Computed values

[r2SCAN] hexagonal Hf3Si3N8 [P-6, No. 174]: reciprocal of the direction-averaged inverse hole effective mass = 3.735 mₑ
[MACE-MPA-0 (machine-learned potential)] monoclinic V2RuHfS8 [P2/m, No. 10] (remark: without LO-TO splitting): maximum zone-center phonon frequency (no LO-TO splitting) = 360 cm⁻¹